Calculated properties

r2SCAN with HSE06 band edges gives P on the In site (PIn) in CuPt-ordered In₀.₅Ga₀.₅P (optimal growth conditions for forming the defect) (remark: further charges may be stable) a formation energy for E_F in the middle of the band gap of 1.24 eV.
DFT-r2SCAN predicts that CuAlOSe (P4/nmm) has a formation energy of -1.2 eV per atom.